SOGGA run on Hf2Ti2SnS10 (C2/m, No. 12), sheet, 1-layer-thick film finished: ionization potential = 6.21 eV
MS2 run on PbSnPo2 (R-3m, No. 166), (11-20) slab, slab thickness = 9.2 Å finished: ionization potential = 4.42 eV
LDA run on Ga4AlAs4Sb (R3m), (11-20) surface, 6.1 Å film finished: ionization potential = 5.18 eV
rVV10 run on ZrSnS4 (Cm, No. 8), sheet, 2-layer slab finished: ionization potential = 6.71 eV
rev-vdW-DF2 run on HgSe (Pnma, No. 62), sheet, 2-layer slab finished: ionization potential = 5.18 eV; vs measured: HgSe (F-43m): ionisation energy 5.8 eV (photoelectric threshold)
r²SCAN run on CuC2NH2Br, sheet finished: ionization potential = 4.56 eV
r²SCAN+D3(BJ)-ATM run on GaAl2PSb2 (Cm, No. 8), (010) slab, slab thickness = 8.4 Å finished: ionization potential = 5.24 eV
GGA-PBEsol run on Li2ReBr6 (P-31m, No. 162), sheet, 2-layer slab (remark: not the ground state) finished: ionization potential = 6.33 eV
r²SCAN+SOC run on CsCuAs (C2/m, No. 12), (010) slab, slab thickness = 6.2 Å finished: ionization potential = 3.06 eV
GGA-PBEsol run on Cs2Li3I5 (C2/m), (010) surface, 4.7 Å film finished: ionization potential = 6.18 eV
r²SCAN run on trirutile MgBi2O6, (001) slab, slab thickness = 19.6 Å finished: ionization potential = 6.86 eV
LDA run on CdPo (F-43m, No. 216), (110) slab, slab thickness = 9.5 Å finished: ionization potential = 5.12 eV
HISS run on ScBi2SbSe6 (Cm, No. 8), sheet, 2-layer slab (remark: doubtful) finished: ionization potential = 6.25 eV
PBEsol+SOC run on UPO4Cl (Cmcm, No. 63), (001) slab, slab thickness = 3.5 Å finished: ionization potential = 4.88 eV
HSE06 run on Ca2MgS3 (Immm, No. 71), (100) slab, slab thickness = 11.6 Å finished: ionization potential = 5.18 eV
WC run on In3PSb2 (Cm, No. 8), (010) slab, slab thickness = 6.7 Å finished: ionization potential = 4.62 eV